formula, symmetry, case, functional, atomic volume [A^3/atom]
NbRuGe, "P-6m2, no. 187", -, DFT (PBEsol), 15.1
LuCuGe, "P63mc, no. 186", -, DFT (LDA), 16.8
TaMo4, I4/m, +2.4% biaxial strain in the (001) plane, DFT (PBEsol), 16.2
NbWMo3, "Cmcm, no. 63", -, PET-OMat-S (machine-learned potential), 16.3